CsRb2Bi3Te2SSe3 in Cm by DFT (PBEsol) (remark: doubtful) => static ε_r 32.5